First-principles data

At the HSE level, copper substituting for silicon in ZrSiO₄ (I4₁/amd) (remark: this method missed its lab check on levels) shows a luminescence band width at 300 K for capture of an electron by the defect with charge -1 of 0.74 eV. According to HSE, interstitial tantalum in AlInP₂ (P-4m2) (remark: a lower state may be missing; this method missed its lab check on levels) has a luminescence band width at 300 K for capture of a hole by the defect with charge +1 of 0.23 eV. According to DD-RSH-CAM, copper substituting for magnesium in ZnMgO₂ (Pmc2₁) (chemically ordered alloy) (remark: this method missed its lab check on levels) has a luminescence band width at 300 K for capture of an electron by the defect with charge +1 of 0.74 eV. At the HSE level, Au on Ga's site in Ga7AlAs8 (F-43m) (an ordered alloy, on the 4a site with 4 As neighbours at a mean 2.46 Å) (remark: may be too deep) shows a luminescence band width at 300 K for capture of a hole by the defect with charge -2 of 0.19 eV.